HSE predicts that Be diffusing interstitially in ordered crystalline IGZO (P2/m, monoclinic) (q = +2) has a migration barrier (along [0 1 0]) of 1.09 eV.